Computed values

pristine W(110), reaction MoCp2H2 → MoH(C5H5)2* + H* (MoCp2H2 = bis(cyclopentadienyl)dihydridomolybdenum) at a full inhibitor layer of (dimethylamino)trimethylsilane (bound by SiMe3(NMe2) → SiC5H14N* + ½ H2; 2.0 per nm²), less one molecule per cell,, 1.48 nm² periodic slab model | r2SCAN+rVV10 (remark: not checked against measurements; from a constrained structure, not a true saddle) | transition-state energy relative to the separated reactants -4.16 eV | ETS − EIS, with the adsorbed state as initial state (IS) 0.25 eV | ETS(inhibited) − ETS(uninhibited), each at its best site 0.90 eV
bare Mo(110) versus amorphous SiO2 with 4.1 OH per nm², initial uptake of trimethylindium after the inhibitor aniline (100 Pa; a layer with a one-molecule gap in each cell wherever it stays), precursor at 10 Pa | transition-state theory on rev-vdW-DF2//r2SCAN+rVV10 (no better than guessing on published processes) (remark: this method missed its lab check on sticking probabilities; first steps on ideal surfaces, not a film's selectivity; one patch of a glass that a learned potential made; the slab has a lower form; this approach missed its lab check on selectivity; uptake on Mo(110) may be too high) | log10(R_Mo(110)/R_SiO2) for uptake at 150 °C 0.1 | log10(R_Mo(110)/R_SiO2) for uptake at 250 °C 0.6 | log10(R_Mo(110)/R_SiO2) for uptake at 350 °C 1.2